Task: estimate the HSE06 result for CsPbI2Br perovskite (P4/mmm) (remark: doubtful: it includes the strain energy of another functional's geometry).
Answer: energy of mixing from CsPbBr3 and CsPbI3 in the Pm-3m structure 3.111 meV/atom

Q: What does PBEsol give for Nb3Au2 (I4/mmm)?
A: The energy of formation is -0.19 eV per atom.